First-principles data

Task: estimate the PBEsol ΔSCF on r2SCAN+rVV10 geometries result for a surface N atom (bonded to 2 Si, and to Hf of the adsorbate; accepting an H bond from N; 1.5 Å below the adsorbate-free surface's top heavy atom) beside reacted HfBr4 (split into Br3Hf (on N) and Br (on Si)) on a-Si3N4 with 4.3 NH2/nm² and 4.3 NH/nm² (adsorbed at a surface density of 0.86 × 10¹⁴ per cm²) (remark: its lab check passed, but had no case like this; one small patch, and a learned potential made the glass; the surface is metastable, as it has a lower form; other products may be lower).
Answer: core-level N 1s binding energy (from the vacuum level of the adsorbate-free surface, calibrated to one measured line) 401.00 eV and core-level N 1s binding-energy shift (relative to the substrate's own line) -0.17 eV

Task: estimate the HSE06 ΔSCF on r2SCAN+rVV10 geometries result for an N atom (in F2N; bonded to 2 F, and to C of the surface) of reacted NF3 (split into CH3F2N (with CH3 from the slab, with no bond to the surface) and F (on Si)) on silylated SiO2 (α-cristobalite, (101) face) with 2.4 –OSi(CH₃)₃ and 2.4 residual OH per nm² (adsorbed at a surface density of 0.61 × 10¹⁴ per cm²) (remark: its lab check passed, but had no case like this; one of several forms of this termination; other products may be lower; less sure, as electrons probably drifted into a level that the hole pulls down).
Answer: core-level N 1s binding energy (from the vacuum level of the adsorbate-free surface, calibrated to one measured line) 409.13 eV